Formula, Space group, System, Functional, Result
AuRhTe4, No. 10, -, r2SCAN+rVV10, heat of formation -0.30 eV atom⁻¹
KAg2Te2, No. 11, "neutral missing Ag atom, Ag-rich", r2SCAN+rVV10, formation enthalpy 0.01 eV
CeCu2Sn2, No. 129, -, r2SCAN, magnetization M 0.00 μB per atom
RuNb15N16, No. 42, dilute Ru solute, r2SCAN, dopant solution energy 2.69 eV; dopant solution energy at the solubility limit 2.69 eV; change in supercell volume induced by a single dopant atom 0.4 Å3; vacancy–solute binding energy Eb 0.32 eV
FePd2Pt2, No. 12, -, r2SCAN, heat of formation -0.17 eV atom⁻¹
AgCuAl2Te4, No. 82, -, r2SCAN, crystallographic density Dx 5.26 g/cm^3; decomposition energy (negative if stable) 7 meV per atom; cohesive energy of the solid 3.30 eV atom⁻¹
α-NaSbS2, -, -, r2SCAN, heat of formation -0.81 eV atom⁻¹
SrMg8Cd7Te4Se12, No. 1, -, HSEsol, magnetization M 0.00 μB per atom